Relaxed structures from a DFT study of HCHO adsorbed on Si/Ti-terminated Ti5Si3(0001)

They can include metastable forms and reference structures, such as a clean host or a free molecule. Learned potentials proposed many of the starting structures, and made any amorphous part.

A slab (CH2OSi36Ti54, net moment 2.8 μB), relaxed in rev-vdW-DF2 with the first 48 atoms held:
94
Lattice="12.894 0 0 -6.447 11.1665 0 0 0 22.5" pbc="T T F"
Si 6.447 0.807 6
Si 2.525 1.458 6
Si 10.369 1.458 6
Ti 0 1.858 6
Ti 4.838 2.793 6
Ti 8.056 2.793 6
Si 0 4.529 6
Si 3.922 5.18 6
Si 8.972 5.18 6
Ti 6.447 5.58 6
Ti -1.609 6.515 6
Ti 1.609 6.515 6
Si 6.447 8.251 6
Si -2.525 8.902 6
Si 2.525 8.902 6
Ti 0 9.303 6
Ti -4.838 10.237 6
Ti 4.838 10.237 6
Ti 4.298 0 7.276
Ti 8.596 0 7.276
Ti -2.149 3.722 7.276
Ti 2.149 3.722 7.276
Ti -4.298 7.444 7.276
Ti 4.298 7.444 7.276
Ti 1.609 0.929 8.552
Ti 11.285 0.929 8.552
Ti 6.447 1.864 8.552
Si 3.922 2.264 8.552
Si 8.972 2.264 8.552
Si 0 2.915 8.552
Ti 4.838 4.651 8.552
Ti 8.056 4.651 8.552
Ti 0 5.586 8.552
Si -2.525 5.987 8.552
Si 2.525 5.987 8.552
Si 6.447 6.637 8.552
Ti -1.609 8.373 8.552
Ti 1.609 8.373 8.552
Ti 6.447 9.308 8.552
Si -3.922 9.709 8.552
Si 3.922 9.709 8.552
Si 0 10.36 8.552
Ti 4.298 0 9.829
Ti 8.596 0 9.829
Ti -2.149 3.722 9.829
Ti 2.149 3.722 9.829
Ti -4.298 7.444 9.829
Ti 4.298 7.444 9.829
Ti -1.579 6.537 11.041
Ti 1.58 6.537 11.04
Ti 0 9.253 11.043
Si 6.447 0.748 11.137
Si 2.544 1.47 11.076
Si 10.348 1.47 11.076
Ti 0 1.819 11.082
Ti 4.862 2.804 11.082
Ti 8.031 2.804 11.081
Si 0 4.49 11.141
Si 3.88 5.205 11.124
Si 9.014 5.205 11.124
Ti 6.447 5.55 11.084
Si 6.447 8.226 11.076
Si -2.558 8.92 11.125
Si 2.556 8.92 11.124
Ti -4.869 10.254 11.083
Ti 4.867 10.254 11.084
Ti 4.235 0.021 12.536
Ti 8.659 0.019 12.535
Ti 2.142 3.666 12.53
Ti 10.753 3.667 12.53
Ti 4.344 7.481 12.535
Ti 8.549 7.48 12.536
Ti 1.623 0.938 13.475
Ti 11.272 0.937 13.473
Ti 6.447 1.911 13.475
Ti 4.854 4.642 13.483
Ti 8.039 4.641 13.482
Si -2.577 5.959 13.515
Si 2.577 5.959 13.516
Ti -1.527 8.326 13.504
Ti 1.525 8.326 13.505
Ti 6.446 9.292 13.474
Si 0 10.456 13.481
Ti 0 5.69 13.613
Si 3.955 2.288 13.712
Si 8.94 2.287 13.71
Si 0 2.884 13.684
Si 6.446 6.594 13.712
Si -3.946 9.719 13.693
Si 3.946 9.719 13.695
O -0.001 7.573 14.639
C -0.003 6.486 15.598
H -0.918 6.509 16.2
H 0.91 6.509 16.204

A slab (CH2OSi36Ti54, net moment 1.3 μB), relaxed in rev-vdW-DF2 with the first 48 atoms held:
94
Lattice="12.894 0 0 -6.447 11.1665 0 0 0 22.5" pbc="T T F"
Si 6.447 0.807 6
Si 2.525 1.458 6
Si 10.369 1.458 6
Ti 0 1.858 6
Ti 4.838 2.793 6
Ti 8.056 2.793 6
Si 0 4.529 6
Si 3.922 5.18 6
Si 8.972 5.18 6
Ti 6.447 5.58 6
Ti -1.609 6.515 6
Ti 1.609 6.515 6
Si 6.447 8.251 6
Si -2.525 8.902 6
Si 2.525 8.902 6
Ti 0 9.303 6
Ti -4.838 10.237 6
Ti 4.838 10.237 6
Ti 4.298 0 7.276
Ti 8.596 0 7.276
Ti -2.149 3.722 7.276
Ti 2.149 3.722 7.276
Ti -4.298 7.444 7.276
Ti 4.298 7.444 7.276
Ti 1.609 0.929 8.552
Ti 11.285 0.929 8.552
Ti 6.447 1.864 8.552
Si 3.922 2.264 8.552
Si 8.972 2.264 8.552
Si 0 2.915 8.552
Ti 4.838 4.651 8.552
Ti 8.056 4.651 8.552
Ti 0 5.586 8.552
Si -2.525 5.987 8.552
Si 2.525 5.987 8.552
Si 6.447 6.637 8.552
Ti -1.609 8.373 8.552
Ti 1.609 8.373 8.552
Ti 6.447 9.308 8.552
Si -3.922 9.709 8.552
Si 3.922 9.709 8.552
Si 0 10.36 8.552
Ti 4.298 0 9.829
Ti 8.596 0 9.829
Ti -2.149 3.722 9.829
Ti 2.149 3.722 9.829
Ti -4.298 7.444 9.829
Ti 4.298 7.444 9.829
Ti 1.581 6.53 11.044
Ti -0.005 9.261 11.035
Si 6.444 0.75 11.134
Si 2.54 1.468 11.068
Si 10.345 1.471 11.08
Ti -0.003 1.816 11.07
Ti 4.859 2.801 11.083
Ti 8.024 2.795 11.084
Si 0.004 4.481 11.097
Si 3.881 5.198 11.112
Si 8.993 5.195 11.1
Ti 6.435 5.544 11.079
Ti -1.577 6.529 11.136
Si 6.452 8.209 11.101
Si -2.56 8.925 11.08
Si 2.549 8.915 11.137
Ti -4.87 10.249 11.086
Ti 4.867 10.245 11.089
Ti 4.229 0.031 12.529
Ti 8.655 0.01 12.535
Ti 2.148 3.666 12.526
Ti 10.733 3.709 12.521
Ti 4.314 7.465 12.542
Ti -4.275 7.444 12.554
Ti 0.038 5.612 13.448
Ti -1.584 8.446 13.439
Ti 1.597 0.932 13.457
Ti 11.271 0.922 13.464
Ti 6.444 1.917 13.475
Ti 4.864 4.638 13.466
Ti 8.064 4.648 13.467
Ti 1.432 8.264 13.506
Ti 6.432 9.277 13.48
Si 0 10.459 13.487
Si 2.56 5.947 13.574
Si 3.954 2.29 13.718
Si 8.941 2.283 13.695
Si -0.01 2.88 13.653
Si -2.502 5.96 13.696
Si 6.456 6.6 13.673
Si -3.968 9.727 13.687
Si 3.93 9.706 13.701
O -0.201 7.513 14.615
C -1.036 6.471 15.155
H -0.376 5.615 15.521
H -1.576 6.806 16.051

A slab (CH2OSi36Ti54, net moment 2.6 μB), relaxed in rev-vdW-DF2 with the first 48 atoms held:
94
Lattice="12.894 0 0 -6.447 11.1665 0 0 0 22.5" pbc="T T F"
Si 6.447 0.807 6
Si 2.525 1.458 6
Si 10.369 1.458 6
Ti 0 1.858 6
Ti 4.838 2.793 6
Ti 8.056 2.793 6
Si 0 4.529 6
Si 3.922 5.18 6
Si 8.972 5.18 6
Ti 6.447 5.58 6
Ti -1.609 6.515 6
Ti 1.609 6.515 6
Si 6.447 8.251 6
Si -2.525 8.902 6
Si 2.525 8.902 6
Ti 0 9.303 6
Ti -4.838 10.237 6
Ti 4.838 10.237 6
Ti 4.298 0 7.276
Ti 8.596 0 7.276
Ti -2.149 3.722 7.276
Ti 2.149 3.722 7.276
Ti -4.298 7.444 7.276
Ti 4.298 7.444 7.276
Ti 1.609 0.929 8.552
Ti 11.285 0.929 8.552
Ti 6.447 1.864 8.552
Si 3.922 2.264 8.552
Si 8.972 2.264 8.552
Si 0 2.915 8.552
Ti 4.838 4.651 8.552
Ti 8.056 4.651 8.552
Ti 0 5.586 8.552
Si -2.525 5.987 8.552
Si 2.525 5.987 8.552
Si 6.447 6.637 8.552
Ti -1.609 8.373 8.552
Ti 1.609 8.373 8.552
Ti 6.447 9.308 8.552
Si -3.922 9.709 8.552
Si 3.922 9.709 8.552
Si 0 10.36 8.552
Ti 4.298 0 9.829
Ti 8.596 0 9.829
Ti -2.149 3.722 9.829
Ti 2.149 3.722 9.829
Ti -4.298 7.444 9.829
Ti 4.298 7.444 9.829
Ti -1.568 6.542 11.047
Ti 1.567 6.542 11.047
Ti 0 9.274 11.03
Si 6.447 0.763 11.117
Si 2.548 1.464 11.079
Si 10.345 1.465 11.079
Ti 0 1.814 11.081
Ti 4.86 2.81 11.086
Ti 8.033 2.809 11.084
Si 3.871 5.208 11.132
Si 9.022 5.208 11.131
Ti 6.447 5.547 11.079
Si 6.447 8.219 11.085
Si -2.553 8.92 11.102
Si 2.552 8.919 11.101
Ti -4.867 10.248 11.085
Ti 4.866 10.248 11.086
Si 0 4.482 11.153
Ti 2.148 3.654 12.538
Ti 10.747 3.654 12.538
Ti -4.32 7.484 12.534
Ti 4.319 7.485 12.534
Ti -2.188 11.164 12.539
Ti 2.188 11.163 12.539
Ti 1.64 0.928 13.476
Ti 11.255 0.928 13.475
Ti 6.447 1.876 13.472
Ti 4.856 4.638 13.482
Ti 8.036 4.636 13.481
Si -2.57 5.952 13.512
Si 2.57 5.952 13.511
Ti -1.507 8.307 13.461
Ti 1.506 8.307 13.462
Ti 6.447 9.29 13.473
Si 0 10.384 13.554
Si 3.965 2.273 13.707
Si 8.929 2.273 13.705
Si 0 2.853 13.672
Ti 0 5.63 13.748
Si 6.447 6.602 13.683
Si -3.941 9.717 13.703
Si 3.941 9.718 13.706
C 0 7.471 15.069
O 0 6.147 15.522
H -0.9 8.013 15.5
H 0.899 8.014 15.499

A slab (CH2OSi36Ti54, net moment 2.9 μB), relaxed in rev-vdW-DF2 with the first 48 atoms held:
94
Lattice="12.894 0 0 -6.447 11.1665 0 0 0 22.5" pbc="T T F"
Si 6.447 0.807 6
Si 2.525 1.458 6
Si 10.369 1.458 6
Ti 0 1.858 6
Ti 4.838 2.793 6
Ti 8.056 2.793 6
Si 0 4.529 6
Si 3.922 5.18 6
Si 8.972 5.18 6
Ti 6.447 5.58 6
Ti -1.609 6.515 6
Ti 1.609 6.515 6
Si 6.447 8.251 6
Si -2.525 8.902 6
Si 2.525 8.902 6
Ti 0 9.303 6
Ti -4.838 10.237 6
Ti 4.838 10.237 6
Ti 4.298 0 7.276
Ti 8.596 0 7.276
Ti -2.149 3.722 7.276
Ti 2.149 3.722 7.276
Ti -4.298 7.444 7.276
Ti 4.298 7.444 7.276
Ti 1.609 0.929 8.552
Ti 11.285 0.929 8.552
Ti 6.447 1.864 8.552
Si 3.922 2.264 8.552
Si 8.972 2.264 8.552
Si 0 2.915 8.552
Ti 4.838 4.651 8.552
Ti 8.056 4.651 8.552
Ti 0 5.586 8.552
Si -2.525 5.987 8.552
Si 2.525 5.987 8.552
Si 6.447 6.637 8.552
Ti -1.609 8.373 8.552
Ti 1.609 8.373 8.552
Ti 6.447 9.308 8.552
Si -3.922 9.709 8.552
Si 3.922 9.709 8.552
Si 0 10.36 8.552
Ti 4.298 0 9.829
Ti 8.596 0 9.829
Ti -2.149 3.722 9.829
Ti 2.149 3.722 9.829
Ti -4.298 7.444 9.829
Ti 4.298 7.444 9.829
Ti -4.872 10.262 11.035
Ti 4.864 10.255 11.044
Si 6.448 0.789 11.068
Si 2.562 1.476 11.079
Si 10.325 1.478 11.097
Ti -0.004 1.823 11.137
Ti 4.863 2.815 11.086
Ti 8.02 2.817 11.07
Si 0.002 4.503 11.099
Si 3.882 5.197 11.101
Si 8.995 5.194 11.081
Ti 6.439 5.551 11.089
Ti -1.591 6.542 11.085
Ti 1.583 6.544 11.077
Si 6.447 8.224 11.136
Si -2.573 8.933 11.134
Si 2.561 8.928 11.112
Ti -0.004 9.279 11.083
Ti 4.359 0.045 12.529
Ti 8.548 0.027 12.526
Ti -2.153 3.738 12.522
Ti 4.31 7.421 12.542
Ti 8.576 7.388 12.536
Ti 2.136 3.7 12.554
Ti 1.66 0.871 13.439
Ti 11.287 0.882 13.447
Ti 6.456 1.873 13.458
Ti 4.821 4.678 13.479
Ti 8.057 4.665 13.465
Ti -0.006 5.581 13.466
Ti -1.563 8.349 13.475
Ti 1.583 8.356 13.465
Ti 6.441 9.515 13.505
Si -3.836 9.659 13.487
Si 3.871 9.698 13.576
Si 3.962 2.296 13.69
Si 8.947 2.289 13.652
Si -0.034 2.906 13.7
Si -2.494 6.003 13.696
Si 2.49 5.996 13.669
Si 6.442 6.632 13.702
Si 0.006 10.32 13.717
O 0.16 0.136 14.612
C -0.325 1.378 15.156
H 11.496 1.232 15.519
H 0.232 1.672 16.056

A slab (CH2OSi36Ti54, net moment 2.9 μB), relaxed in rev-vdW-DF2 with the first 48 atoms held:
94
Lattice="12.894 0 0 -6.447 11.1665 0 0 0 22.5" pbc="T T F"
Si 6.447 0.807 6
Si 2.525 1.458 6
Si 10.369 1.458 6
Ti 0 1.858 6
Ti 4.838 2.793 6
Ti 8.056 2.793 6
Si 0 4.529 6
Si 3.922 5.18 6
Si 8.972 5.18 6
Ti 6.447 5.58 6
Ti -1.609 6.515 6
Ti 1.609 6.515 6
Si 6.447 8.251 6
Si -2.525 8.902 6
Si 2.525 8.902 6
Ti 0 9.303 6
Ti -4.838 10.237 6
Ti 4.838 10.237 6
Ti 4.298 0 7.276
Ti 8.596 0 7.276
Ti -2.149 3.722 7.276
Ti 2.149 3.722 7.276
Ti -4.298 7.444 7.276
Ti 4.298 7.444 7.276
Ti 1.609 0.929 8.552
Ti 11.285 0.929 8.552
Ti 6.447 1.864 8.552
Si 3.922 2.264 8.552
Si 8.972 2.264 8.552
Si 0 2.915 8.552
Ti 4.838 4.651 8.552
Ti 8.056 4.651 8.552
Ti 0 5.586 8.552
Si -2.525 5.987 8.552
Si 2.525 5.987 8.552
Si 6.447 6.637 8.552
Ti -1.609 8.373 8.552
Ti 1.609 8.373 8.552
Ti 6.447 9.308 8.552
Si -3.922 9.709 8.552
Si 3.922 9.709 8.552
Si 0 10.36 8.552
Ti 4.298 0 9.829
Ti 8.596 0 9.829
Ti -2.149 3.722 9.829
Ti 2.149 3.722 9.829
Ti -4.298 7.444 9.829
Ti 4.298 7.444 9.829
Ti 0.004 1.817 11.036
Ti 4.865 10.252 11.045
Si 6.441 0.765 11.101
Si 2.559 1.48 11.079
Si 10.343 1.472 11.139
Ti 4.869 2.805 11.088
Ti 8.026 2.801 11.087
Si 0.003 4.473 11.133
Si 3.906 5.19 11.068
Si 8.995 5.193 11.08
Ti 6.449 5.538 11.07
Ti -1.577 6.518 11.086
Ti 1.587 6.523 11.081
Si 6.443 8.204 11.096
Si -2.547 8.917 11.099
Si 2.565 8.92 11.111
Ti 0.012 9.266 11.079
Ti -4.869 10.251 11.136
Ti 8.579 0.018 12.542
Ti 10.687 3.737 12.535
Ti 2.218 3.751 12.529
Ti -4.286 7.431 12.522
Ti 4.3 7.39 12.526
Ti 4.274 0.001 12.554
Ti 1.584 1.003 13.439
Ti 6.407 9.336 13.445
Ti 11.458 0.821 13.506
Ti 6.462 1.836 13.48
Si 0 3.015 13.488
Ti 8.068 4.644 13.464
Ti 4.85 4.655 13.457
Ti 0.003 5.64 13.474
Ti -1.62 8.373 13.467
Ti 1.581 8.36 13.465
Si 3.887 9.669 13.576
Si 3.969 2.283 13.691
Si 8.967 2.261 13.695
Si -2.494 6.006 13.699
Si 2.494 6.012 13.714
Si 6.456 6.603 13.655
Si -3.947 9.683 13.699
Si -0.01 10.324 13.674
O 0.198 0.07 14.611
C -5.415 10.195 15.155
H 6.815 9.338 15.514
H -4.884 10.529 16.056
